1. amorphous InGaZnO4, Zn atom (bonded to 4 O; 2.50 Å from the defect) at interstitial H (charge +1; as a hydroxyl; nearest metals In at 2.5 Å, Ga at 2.5 Å, Zn at 2.5 Å, In at 2.5 Å and In at 3.0 Å): LAK on r²SCAN geometries (remark: such values missed their lab check; a learned potential made the glass; the sign means little, as η is near 1) QCC C_Q for Zn-67 -23.6 MHz